Q: What does PET-OMAD-S (machine-learned potential) give for orthorhombic Ti<sub>4</sub>MoSi<sub>3</sub> [#65] (under 2 GPa)?
A: The atomic volume is 14.3 Å³ per atom.

Task: estimate the GGA-PBEsol result for triclinic CsRb<sub>3</sub>Cd<sub>4</sub>O<sub>2</sub>Se<sub>4</sub> [#1].
Answer: atomic volume 27.2 Å³ per atom

Task: estimate the AM05 result for orthorhombic LaPtAlGe [#63].
Answer: electronic density of states near the Fermi level (within about 0.2 eV) 0.620 states/eV per atom

Task: estimate the DFT-LDA result for tetragonal Li<sub>4</sub>PtO<sub>4</sub> [#87] (remark: doubtful: it relaxed to a cell whose proportions differ from the given one's by over 8%).
Answer: enthalpy of formation -1.73 eV per atom

Q: What does r²SCAN give for TiCr2Ag9 [P4/mmm]?
A: The mass density is 8.982 g/cm^3, the ⟨d<sub>NN</sub>⟩ is 2.886 Å, the lattice parameter along the a axis is 4.082 Å, the lattice parameter c is 12.46 Å and the mean Ag-site bond distance (CN = 12) is 2.903 Å.

Task: estimate the HSE result for orthorhombic ordered Al<sub>0.625</sub>Ga<sub>0.375</sub>N [#21] (+0.75% axial strain in the [100] direction).
Answer: computed bandgap 3.78 eV

Task: estimate the DFT-LDA result for C4H7BrClNS2 [Cc] (remark: doubtful: it includes the strain energy of another functional's geometry).
Answer: enthalpy of formation -0.21 eV per atom

Q: What does GGA-PBEsol give for monoclinic BaTeF<sub>6</sub> [#5] (remark: doubtful)?
A: The 193 nm extinction coefficient is 0.654.